First-principles data

* cubic Mg2GeS4 (Fd-3m): SevenNet-0 (machine-learned potential) formation energy -0.90 eV/atom
* Al2NP (Pmn21): HSE formation energy -0.85 eV/atom
* CdZn3S2Se2 (Cmm2): MACE-MPA-0 (machine-learned potential) formation energy -0.72 eV/atom
* monoclinic ordered Cd0.6Zn0.4S0.2Te0.8 (Cm): HSE formation energy -0.63 eV/atom
* orthorhombic Ni5V (Cmmm): SevenNet-0 (machine-learned potential) formation energy -0.18 eV/atom
* tetragonal CuZnRu2Sc8 (I4/mmm): PET-OMat-S (machine-learned potential) formation energy -0.30 eV/atom
* tetragonal Ga3Ag4MgCa2 (P-4m2): r2SCAN+rVV10 formation energy -0.28 eV/atom
* orthorhombic Ga2InSc3N6 (Amm2): DFT-LDA (remark: doubtful: it includes the strain energy of another functional's geometry) formation energy -1.20 eV/atom
* InAg2Sb (P21/m): SG4 (remark: doubtful: it includes the strain energy of another functional's geometry) formation energy 0.03 eV/atom
* trigonal Al2B6N5P3 (P3m1): r²SCAN formation energy -0.62 eV/atom
* monoclinic PbCo2La2Ge3Si2 (Cm): SOGGA11 (remark: doubtful: it includes the strain energy of another functional's geometry) formation energy -0.62 eV/atom
* tetragonal Al3Cu4Ta (P4/mmm): AM05 (remark: doubtful: it includes the strain energy of another functional's geometry) formation energy -0.17 eV/atom